DD-PBE0 on HSE06 geometries gives the Be(Ga)-P(N) associate in gallium nitride (charge 0, spin 1/2, about Cs symmetry, nucleus: Ga with 3 N at 1.92 to 1.93 Å and 1 P at 2.25 Å, 2.25 Å from the atom with the most spin) (remark: the isotropic part lacks core polarization) an isotropic hf interaction constant a of ⁶⁹Ga of -40.4 MHz and a ⁶⁹Ga anisotropic hyperfine parameter b (A∥ = a + 2b) of 4.09 MHz.